Computed values

formula & space group & system & theory & remark & total magnetic moment per cell [μB] & largest single-site spin moment (m$_{max}$) [μB] \\
\hline
Al$_{6}$P$_{5}$As & No. 25 & neutral H interstitial defect, periodic cell with 24 atoms & DFT-LDA & doubtful & 0.110 & 0.008 \\
AlGa$_{4}$In$_{3}$P$_{8}$ & No. 6 & substitutional Ru on the Ga site (site 2 of 4), on 1 of 8 sublattice sites & DFT (PBE) & doubtful: the moment doesn't fit the electron count, so bands are partly filled on this k-mesh & 0.778 & 0.266 \\
ordered Ge$_{0.5}$Si$_{2.5}$N$_{4}$ & No. 6 & neutral N vacancy (site 2 of 8), periodic cell with 28 atoms & RPBE+D3 & - & 0.958 & 0.157 \\
HfPbO$_{3}$ & No. 55 & substitutional In on the Pb site (4-fold site), on 1 of 8 sublattice sites & DFT (PBEsol) & doubtful: the moment doesn't fit the electron count, so bands are partly filled on this k-mesh & 0.667 & 0.100 \\